At the ωB97M-V/SMD//B3LYP-D4 with no outer waters level, [Ti(HPO4)2(OH)2(H2O)]2- (solvent: water) (distorted octahedral, singlet, ligand bound by 3 phosphoryl O, protonated at phosphoryl O ×2; ligand, in any protonation state: phosphate) shows an energy of the highest occupied molecular orbital of -9.959 eV, an energy of the lowest unoccupied molecular orbital (which may be diffuse) of 0.607 eV, a solvation energy from a continuum solvent model of -792.1 kJ mol⁻¹ and a dipole moment (origin at the center of mass) of 9.70 D.